Simulation summary

Compound; Symmetry; Theory; Result
Ag3 Mg2 Zn1; Cmmm; r²SCAN; "bare Drude plasma energy 7.52 eV; smallest principal value of unscreened ħω_p 6.78 eV; energy of the lowest plasmon mode 8.09 eV; negative of the ratio of the real to the imaginary part of the permittivity at 633 nm 0.88; absorptance averaged over the solar spectrum in the opaque limit 20 %; luminous transmittance of a 10 nm thick film 26 %"
Al1 Ti3 Zn1; Cmcm; r²SCAN; "shortest Ti–Ti distance 2.75 Å; closest Zn–Al contact distance 2.75 Å"